Calculated properties

CoLaAs3 (space group C2/m, monoclinic) by GGA-PBEsol -> theoretical band gap 0.00 eV